Q: What does r2SCAN on r2SCAN+rVV10 geometries give for a Ti atom (bonded to 4 Br, and to O and Ir of the surface) of intact adsorbed TiBr4 on Ir(111) with one fcc-bound O atom per four top-layer Ir atoms (2×2 periodicity) (at a coverage of 0.98/nm²) (remark: at best metastable, as a reacted form is lower; a bond of the surface opens)?
A: The initial-state Bader charge of Ti (no core hole) is 1.92 e, the Bader charge of Ti with the core hole (hole charge included) is 1.58 e and the extra electrons in the adsorbate's Bader volumes with the core hole relative to the ground state (overestimate of charge transfer) is 1.13.

Q: What does DFT-r2SCAN give for the complex formed by titanium-site aluminum and a hydrogen interstitial in rutile TiO₂ (space group P4₂/mnm, tetragonal) (in the q = 0 charge state)?
A: The Ti Bader charge (one atom, 3.7 Å from the defect center) is 2.35 e and the O Bader charge (one atom, 4.3 Å from the defect center) is -1.15 e.

Task: estimate the DFT-r2SCAN result for an extra Ti atom in amorphous Ti38B25N37 (relaxed from the largest voids, mean over sites) (remark: a learned potential made the glass).
Answer: Bader charge of Ti at the transition state of the easiest hop 1.58 e, Bader volume of Ti at the transition state of the easiest hop 9.6 Å^3, on-site magnetic moment of titanium at the saddle point of the lowest-activation-energy hop 0.1 Bohr magnetons and closest-atom distance from Ti at the transition state of the lowest-barrier diffusion hop 1.98 Å

Task: estimate the DFT-r2SCAN result for a Ti atom (bonded to 2 N at 2.11 Å, 3 O at 2.15 to 2.25 Å and 1 Ti at 2.89 Å; 2.0 Å from the defect's centre; in the electrode's outer plane that the polarization points towards) at an N vacancy (1.1 Å into the electrode from the electrode's outer plane that the polarization points towards) in a stack of TiN(111)/orthorhombic Hf₀.₅Zr₀.₅O₂/TiN(111) stack with 5.6 additional O atoms per nm² (remark: one small model of the interface; the oxide has a head-to-head domain wall).
Answer: ground-state atoms-in-molecules (AIM) charge on Ti 1.34 e

Task: estimate the DFT-r2SCAN result for zirconium-site titanium in ZrB₂ (space group P6/mmm, hexagonal).
Answer: net Bader charge of titanium 1.51 e, Ti magnetic moment 0 Bohr magnetons, relaxation volume -4.6 Å^3, shortest titanium-boron distance 2.51 Å and shortest titanium-zirconium distance 3.16 Å

Q: What does DFT-r2SCAN give for Li on Ga's site next to Ti on Ga's site in beta-Ga2O3 (space group C2/m) (charge -1, on the Ga site with 6 O at 1.94 to 2.07 Å, atom: Ti with 6 O at 1.79 to 2.21 Å, part of the defect)?
A: The ground-state partial charge on titanium from Bader analysis is 2.32 e.